At the r2SCAN meta-GGA level, the (110) surface of CsCl-type CsH (Pm-3m) (7.9 Å film) shows an E_vac − E_VBM of 2.99 eV. At the r²SCAN+D3(BJ)-ATM level, monoclinic BaInTaO₅(010) (C2/c) (d_slab = 9.7 Å) shows an E_vac − E_VBM of 5.37 eV. At the HSE12 level, a sheet of InRhF6 (C2/m) (1 layer) shows an E_vac − E_VBM of 9.45 eV. According to HISS, trigonal Cs₂SrMnBr₆(101̄0) (P3̄m1) (d_slab = 6.7 Å) has an E_vac − E_VBM of 6.64 eV. At the HSE06 hybrid DFT level, monoclinic K₂HgCl₄(010) (C2/m) (d_slab = 6.2 Å) shows an E_vac − E_VBM of 6.34 eV. At the DFT-LDA level, tetragonal AuGaSe₂(101) (P4₂/m) (d_slab = 13.2 Å) shows an E_vac − E_VBM of 6.10 eV. At the GAM level, the (110) surface of Rb2CdZn2O4 (C2/m) (9.8 Å film) shows an E_vac − E_VBM of 3.99 eV. According to r²SCAN+rVV10, the (010) surface of Fe2P2O7 (C2/m) (8.0 Å film) (remark: doubtful: the cells may differ in a second way, such as a distortion that only some of them made, so their differences needn't come from the stated change) has an E_vac − E_VBM of 4.25 eV. According to r2SCAN meta-GGA, monoclinic Ag₂ZnIn₂S₅(010) (Cm) (d_slab = 7.9 Å) has an E_vac − E_VBM of 5.77 eV. According to WC, tetragonal Ca₃Al₂O₆(101) (I4/mmm) (d_slab = 3.6 Å) has an E_vac − E_VBM of 5.45 eV. At the HISS level, neutral antisite Bi on the S sublattice in a sheet of Bi₂S₂Se (periodic cell with 35 atoms) (remark: doubtful) shows an E_vac − E_VBM of 6.66 eV. According to DFT-LDA, the (11-20) surface of SrSn2Te3 (P-3m1) (11.3 Å film) has an E_vac − E_VBM of 4.31 eV. According to HSE06 hybrid DFT, trigonal RbScGeBr₆(112̄0) (P312) (d_slab = 14.0 Å) has an E_vac − E_VBM of 7.03 eV. According to HSE06 hybrid DFT, a slab cut parallel to the (112̄0) plane of MgCN₂ (~8 Å thick, outermost Mg replaced by Zn) has an E_vac − E_VBM of 6.39 eV. At the DFT-LDA level, a two-dimensional structure of monoclinic As₂O₃ (C2) (N = 3 layers) shows an E_vac − E_VBM of 6.04 eV. According to DFT-LDA, a two-dimensional structure of rhombohedral Sn₂O₃ (R3̄) (1L nanosheet) has an E_vac − E_VBM of 5.66 eV. At the HISS level, CaGeO₃ perovskite(001) (Pnma) (d_slab = 10.5 Å) shows an E_vac − E_VBM of 7.95 eV. At the r²SCAN+D3(BJ) level, orthorhombic Cs₂PdS₂(100) (Cmc2₁) (d_slab = 3.7 Å) shows an E_vac − E_VBM of 3.38 eV. According to DFT (PBEsol), monoclinic Tl₂Te₃(010) (C2/c) (d_slab = 6.5 Å) has an E_vac − E_VBM of 4.47 eV. According to HSE06 hybrid DFT, famatinite-type InGa₃N₄(100) (d_slab = 6.9 Å) has an E_vac − E_VBM of 5.41 eV. At the DFT (PBEsol) level, orthorhombic Ca₂CdO₃(001) (Immm) (d_slab = 15.0 Å) shows an E_vac − E_VBM of 3.46 eV. At the HISS level, the neutral S vacancy (site 1 of 4) in a sheet of Hf₃PtS₈ (periodic cell with 36 atoms) shows an E_vac − E_VBM of 6.68 eV. According to vdW-DF-C09, a two-dimensional structure of rhombohedral Bi₂PoSe₂ (R3m) (N = 2 layers) (remark: doubtful) has an E_vac − E_VBM of 6.09 eV. According to r2SCAN meta-GGA, orthorhombic In₅P₄Sb(010) (Imm2) (d_slab = 10.6 Å) has an E_vac − E_VBM of 4.82 eV.